DFT results

- amorphous CaMgSi2O6, reaction Ca-O + H2 → Ca-H + H-O of one molecule with one Ca-O bond, at one 2.47 Å bond picked as typical, with the attacked Ca bonded to 5 O, and the leaving O to 1 Si, 2 Mg and 1 Ca at angles of 92°, 97° and 117° to the bond, in the product: r2SCAN+rVV10 (remark: a learned potential made the glass; other bonds change too) d(Ca–O) between the attacked and leaving atoms 3.95 Å, Ca–H distance (attacked atom to the molecule's attacking atom) 2.23 Å, H···H distance (attacking atom of the molecule to transferred atom) 4.36 Å, interatomic distance between the departing O and the migrating H 1.01 Å